Simulation summary

According to PBE0, Al on B's site next to Al on B's site in h-BN [P63/mmc] (remark: Al_B–Al_B(-1) has rearranged away from the named sites) has an association energy (energy released on pairing) for Al(B) (q = -1) + Al(B) (q = 0) → (Al(B)-Al(B)) (q = -1) of 1.21 eV.
At the PBE0 level, a pair made of Al-site Hf and H in an interstitial position in theta-alumina shows an association energy (energy released on pairing) for Hf(Al) (q = +1) + H(i) (q = +1) → (Hf(Al)-H(i)) (q = +2) of -0.55 eV, an association energy (energy released on pairing) for Hf(Al) (q = +1) + H(i) (q = -1) → (Hf(Al)-H(i)) (q = 0) of 1.28 eV, an association energy (energy released on pairing) for Hf(Al) (q = 0) + H(i) (q = -1) → (Hf(Al)-H(i)) (q = -1) of 0.79 eV and an association energy (energy released on pairing) for Hf(Al) (q = -1) + H(i) (q = -1) → (Hf(Al)-H(i)) (q = -2) of 0.10 eV.